Calculated properties

Compound, Symmetry, Case, Method, Remark, ⁹¹Zr isotropic hyperfine coupling constant [MHz]
m-ZrO2, -, "(Si_Zr–Mg_Zr) defect complex, charge -1, spin 1/2, about C1 symmetry, nucleus: Zr with 7 O at 2.04 to 2.30 Å, 2.15 Å from the atom with the most spin", PBEsol on HSE06 geometries, this charge is never the stable one; the isotropic part is numerically unsure by about 3 MHz; the isotropic part lacks core polarization, 6.99
ordered Hf0.5Zr0.5O2, Pc, "(F_O–C_O) defect complex, polar orthorhombic phase, Hf and Zr in alternate (001) planes, charge -2, spin 1/2, on the O site with 1 Hf and 2 Zr at a mean 2.11 Å and the O site with 2 Hf and 2 Zr at a mean 2.19 Å, about C1 symmetry, nucleus: Zr with 6 O at 2.11 to 2.43 Å and 1 F at 2.14 Å, with the most spin", HSE06, "hardly checked against measurements for such a metal; much of the isotropic part may be the PAW potential's error; the isotropic part is numerically unsure by about 3 MHz; the orbital term is left out, and may be large; the isotropic part lacks core polarization", 81.3